## La2Y3LuO9 (P3m1, trigonal), neutral V(O) (site 8 of 9), 45-atom cell, from the pure elements
r2SCAN meta-GGA results
E_form: 7.0 eV

## Ge5Si (R32, rhombohedral), neutral Si(i), 48-atom cell, Ge-rich
r2SCAN meta-GGA results
E_form: 3.9 eV

## AlZrTaO6 (P4_2nm, tetragonal), neutral V(Ta), 36-atom cell, from the pure elements
r2SCAN meta-GGA results
E_form: 17.7 eV

## Mg14NbGa (P-6m2), neutral O interstitial, 32-atom cell, from the pure elements
MS2 results
remark: doubtful: it includes the strain energy of another functional's geometry
E_form: -4.5 eV

## W2IrPt (P4/mmm, tetragonal), neutral B(i), 36-atom cell, from the pure elements
PET-OMat-S (machine-learned potential) results
E_form: 0.9 eV

## Ca2AgIn8 (P4/mmm, tetragonal), neutral V(Ag), 44-atom cell, from the pure elements
PET-MAD-S 1.6 (machine-learned potential) results
E_form: 0.4 eV

## Zr2NbAu (P4/mmm, tetragonal), neutral V(Nb), 32-atom cell, from the pure elements
DFT (PBEsol) results
E_form: 1.7 eV

## ScGa2AlN4 (Cmmm, orthorhombic), neutral V(Sc), 32-atom cell, from the pure elements
SevenNet-0+D3(BJ) (machine-learned potential) results
E_form: 8.4 eV

## Pt5AlSn (P4/mmm, tetragonal), neutral Sn(Pt) (11-fold site), 28-atom cell, from the pure elements
rSCAN results
remark: doubtful: it includes the strain energy of another functional's geometry
E_form: 0.0 eV

## Pb5Se3Te2 (Immm, orthorhombic), neutral V(Pb) (site 1 of 3), 30-atom cell, from the pure elements
HSE06 hybrid DFT results
remark: doubtful: it includes the strain energy of another functional's geometry
E_form: 2.4 eV

## WSe6ICl6 (P-1), neutral Se vacancy (site 3 of 3), 28-atom cell, from the pure elements
rMS-RPBEl results
remark: doubtful: it includes the strain energy of another functional's geometry
E_form: -0.2 eV

## CaLu2O4 (Fd-3m, cubic), neutral V(Lu), 28-atom cell, from the pure elements
HSE06 hybrid DFT results
remark: doubtful: it includes the strain energy of another functional's geometry
E_form: 14.6 eV

## Mg4IrRhSn2 (P-6m2, hexagonal), neutral V(Sn) (next to 3 Rh), 32-atom cell, from the pure elements
DFT (PBEsol) results
E_form: 3.0 eV

## La4PoTe3 (Pm-3m, cubic), neutral V(Te), 32-atom cell, from the pure elements
r2SCAN meta-GGA results
E_form: 4.5 eV

## Mn4SnSb3 (P-6m2), neutral Sb vacancy (site 1 of 2), 32-atom cell, from the pure elements
SevenNet-0 (machine-learned potential) results
E_form: 2.6 eV

## Cd3S2Te (P3m1, trigonal), neutral Cd(Te), 24-atom cell, from the pure elements
DFT-LDA results
remark: doubtful: it includes the strain energy of another functional's geometry
E_form: 2.7 eV

## W2MoAl3N6 (P3m1), neutral W vacancy (site 1 of 2), 48-atom cell, from the pure elements
DFT (PBEsol) results
remark: doubtful: the cells may differ in a second way, such as a distortion that only some of them made, so their differences needn't come from the stated change
E_form: 2.3 eV

## ZrTi4NbN6 (P3m1, trigonal), neutral V(N) (site 4 of 6), 48-atom cell, from the pure elements
PET-OMat-S (machine-learned potential) results
remark: doubtful: the cells may differ in a second way, such as a distortion that only some of them made, so their differences needn't come from the stated change
E_form: 2.6 eV

## SnSi6CGe6 (P1, triclinic), neutral V(Ge) (site 2 of 6), 28-atom cell, from the pure elements
r2SCAN meta-GGA results
E_form: 2.9 eV

## Mg5Rh4Ga2 (P-1), neutral Rh vacancy (11-fold site), 33-atom cell, from the pure elements
r2SCAN+D3(BJ) results
E_form: 2.0 eV

## Ga4Al4N7P (Cm, monoclinic), neutral V(Al) (site 2 of 4), 32-atom cell, from the pure elements
optB88-vdW results
remark: doubtful: it includes the strain energy of another functional's geometry
E_form: 2.6 eV

## Na2AgPO4 (I-42m), neutral P vacancy, 32-atom cell, from the pure elements
vdW-DF-cx results
remark: doubtful: it includes the strain energy of another functional's geometry
E_form: 11.1 eV

## Y4Sc2O9 (C2/m, monoclinic), neutral V(O) (next to 3 Sc and 1 Y), 30-atom cell, from the pure elements
HSE06 hybrid DFT results
E_form: 6.4 eV

## MgCd4S3Se2 (P1, triclinic), neutral Se(S) (next to 1 Cd and 3 Mg), 30-atom cell, from the pure elements
DFT (PBEsol) results
E_form: 0.3 eV